First-principles data

| crystal | space group | theory | L* value | a* (CIELAB colour) | color parameter b* | C* (CIELAB color) |
|---|---|---|---|---|---|---|
| ScRuRhSi2 | I-4m2 | DFT (r2SCAN) | 76 | 3 | 9 | 10 |